Calculated properties

When Zr3VN2 (Amm2) is calculated with r2SCAN, the ΔE_f is -1.22 eV per atom.

We ran r2SCAN+SOC on trigonal GaIn2SeTe2 (P-3m1, no. 164) (+3% equibiaxial strain in (11-20)) (remark: doubtful) and found that its N(E) within ~0.2 eV of E_F is 0.420 states/eV per atom.